Calculated properties

crystal	symmetry	functional	smallest vertical gap relative to the band gap E$_{g}$, both from DD-r2SCANH [eV]
SrZn(CO3)2	P-4n2	DD-r²SCANH with spin-orbit coupling	0.00